Calculated properties

crystal & case & method & minimum Wiberg bond order between Fe and a carboxyl O of the ligand & WBI_max for Fe–O(carboxyl) & Wiberg bond index between Fe and the ligand's alcohol OH & iron–hydroxo Wiberg bond order (WBO) & smallest Fe–O(water) Wiberg bond index (WBI) & maximum iron–water bond order (Wiberg) \\
\hline
[Fe(C$_6$H$_5$O$_7$)(OH)(H$_2$O)$_2$]²⁻(aq) & octahedral, quintet, ligand bound by 1 alcohol OH and 2 carboxyl O, protonated at coordinated alcohol O; ligand, in any protonation state: citrate & ωB97M-V/SMD//B3LYP-D4 with no outer waters & 0.16 & 0.17 & 0.14 & 0.35 & 0.10 & 0.13 \\